Calculated properties

We ran RPA+rSE@PBEsol//r2SCAN+rVV10 on MeNH2 adsorbed on amorphous SiO2 with 4.1 OH per nm² (associative (non-dissociative) adsorption at 0.69 nm⁻²) (remark: the same calculation in CCSD(T)-corrected RPA+rSE missed its lab check; one small patch, and a learned potential made the glass; the surface is metastable, as it has a lower form) and found that its E_ads (negative for stable adsorption) is -0.95 eV.